Calculated properties

Ir2PtNiAl4 [No. 6] / SevenNet-0 (machine-learned potential) / lowest optical phonon at the zone centre (negative if imaginary): 68.40 cm⁻¹